Computed values

Calculations on YScCu2Al (space group P42/mnm) with DFT-r2SCAN yield a volumetric mass density of 5.16 g/cm^3, a decomposition energy ΔEd (compound minus competing phases) of 54 meV/atom, a cohesive energy of 4.25 eV per atom and an electronic density of states at the Fermi level N(EF) of 0.79 per eV per atom.